Simulation summary

At the transition-state theory on r²SCAN+rVV10 level, the reaction Si-O + NH3 → Si-NH2 + H-O of one molecule with one Si-O bond in amorphous Zn2SiO4 (at one 1.63 Å bond picked for a low transition state, with the attacked Si bonded to 4 O, and the leaving O to 1 Si and 2 Zn at angles of 112° and 141° to the bond) (remark: not checked against measurements; a learned potential made the glass; other bonds change too; the search is unsure in glasses with a metal; includes the molecule's move from another atom, where it may react more easily; rough, as the saddle's unstable mode wasn't resolved; the attacked bond doesn't fully break; no tunnelling or back reaction) shows a log10 of the rate constant in s⁻¹ (once the molecule is beside the bond, 400 °C) of 2.7 and a log10 of the rate constant in s⁻¹ (once the molecule is beside the bond, 900 °C) of 7.2. According to DFT (r2SCAN), B incorporated in place of trivalent Ge (bonded to three Ge) near the interface of the GeO2/Ge(001) stack (z = 0.8 Å into Ge, with z = 0 at interface 1) (remark: one site in one model; the same calculation in HSE06 missed its lab check) has a transition level above valence band of Ge (0/-1) of 0.08 eV. According to r²SCAN with HSE06 band edges, Ta at an interstitial site in cubic dysprosium oxide (under the most favourable growth conditions for the dopant, Δμ_Ta = 0 eV relative to the elemental phase) (remark: a lower state may be missing; the guest's 4f shell is frozen; not checked against measurements) has a formation energy with Fermi level at valence band top (charge -3) of 22.45 eV. At the hybrid DFT (HSE06) level, V_O + N near the interface of a-La2O3 on a-SiO2 (in the amorphous La2O3, 0.5 Å away from interface 1) (remark: one site in one model) shows a net spin moment (charge state -1) of 0.00 μB, a length of the N atom's shortest bond, to Si (charge state -1) of 1.636 Å and an intrinsic atomic orbital (IAO) charge of the N atom (charge state -1) of -1.01 e. At the LAK with a full core hole on r²SCAN geometries level, an O atom (neighbours Zn at 1.89 Å (which has 4 O), Zn at 1.89 Å (4 O), In at 2.02 Å (5 O)) in amorphous In-Ga-Zn oxide (In:Ga:Zn = 1:3:6) (defect-free, quenched sample 7, 1 eV broadening, energy scale calibrated to ZnO's measured peak) (remark: not checked against measurements; a learned potential made the glass) shows a peak cross-section of the O K-edge absorption (1st of 2 peaks) of 1.05 Mb and a peak cross-section of the O K-edge absorption (2nd of 2 peaks) of 0.51 Mb. At the RPBE at r²SCAN's lattice level, a C–P defect pair (C_N–P_Si) in sinoite (disilicon dinitride oxide) (charge +1, C1 symmetry, atom: the defect's C, with 1 P and 2 Si as neighbours) shows a single-atom (Einstein) wavenumber (stiffest axis, with all other atoms held) of 931 cm-1. At the hybrid DFT (HSE06) level, a Nb–H defect pair (Nb_Zr–H_i) in monoclinic zirconia in P2_1/c, monoclinic (global-minimum configuration found for each charge state) (remark: not checked against measurements) shows a relaxation volume (charge +1, Fermi level at the valence band top) of -1.4 Å³ and a relaxation volume (charge +1, Fermi level at the conduction band bottom) of -2.0 Å³. According to optB86b-vdW on r²SCAN geometries, Na at the Sc position in cubic Al1 Sc1 in Pm-3m, cubic (remark: not checked against measurements) has a solution energy (against bulk Na and bulk Sc) of 1.46 eV.